First-principles data

Formula	Space group	Case	Theory	Remark	Formation enthalpy [eV per atom]
KCd2Zn2As3	R-3m, No. 166	-	MACE-MPA-0 (machine-learned potential)	-	-0.26
Cu7Pb	Fm-3m, No. 225	-	HSE06 hybrid DFT	-	0.12
FeRhPd2	P4/mmm, No. 123	-	WC	doubtful: it includes the strain energy of another functional's geometry	-0.03
LiBa2PtO6	P4/mmm	-	r2SCAN meta-GGA	-	-1.57
ordered YP0.25Sb0.75	Cmmm, No. 65	-	MACE-MPA-0 (machine-learned potential)	-	-1.24
AgH4WNTe4	I-4, No. 82	-	rev-vdW-DF2	-	-0.07
C3Si2	Imma, No. 74	-	SCAN+rVV10	-	0.46
CaHfSiO5	C2/c, No. 15	-	r2SCAN meta-GGA	-	-3.54
MgHgSn2As4	I-4, No. 82	-	r2SCAN meta-GGA	-	-0.23
Cr2MoVN4	P-6m2, No. 187	P-6m2 chemical order, 9% hetero-pairs	DFT (PBEsol)	-	-0.80
KPN2	Fd-3m, No. 227	-	r2SCAN meta-GGA	doubtful: two programs disagree under PBEsol	-0.73
Mg3Zn2Se2Te3	Imm2, No. 44	-	vdW-DF-C09	-	-0.72
Ir5Co7	P3m1, No. 156	-	SevenNet-0 (machine-learned potential)	not the ground state	0.06
Co2Pt2Ni3	Cmmm, No. 65	-	r2SCAN meta-GGA	-	-0.04
PbInAsSe	R3m, No. 160	-	SevenNet-0 (machine-learned potential)	-	-0.31
Ag6BiSbS4Se4	P1, No. 1	-	DFT (PBEsol)	-	-0.05